DFT results

We ran optB88-vdW on TlGaF$_{6}$ [R$\bar{3}$] (remark: doubtful) and found that its directionally averaged hole effective mass (harmonic mean) is 3.140 m_0.

We ran r2SCAN on Pb2GeMgTe4 [Cmmm] and found that its formation enthalpy is -0.4 eV per atom.

When LiErNiSn [F$\bar{4}$3m] is calculated with r2SCAN, the calculated E$_{g}$ is 0.2 eV.

We ran PBEsol on Nb$_{4}$Co$_{3}$Ni$_{3}$Ti$_{2}$ [Pm] and found that its formation enthalpy is -0.3 eV per atom.

When Zr$_{4}$Pt$_{7}$Ge$_{6}$ [Im$\bar{3}$m] is calculated with PBEsol, the V/N is 17 Å3/atom.

When CrPd$_{2}$Ag [P4/mmm] (at 16 GPa) is calculated with PBEsol+DMFT, the calculated E$_{g}$ is 0.0 eV.

When BeCu$_{2}$I$_{4}$ [I$\bar{4}$2m] is calculated with PBEsol, the elastic Debye temperature θ$_{D}$ is 176.0 K.

When LaGaN$_{2}$ [P3$_{1}$21] is calculated with r2SCAN, the directionally averaged hole effective mass (harmonic mean) is 1.220 m_0.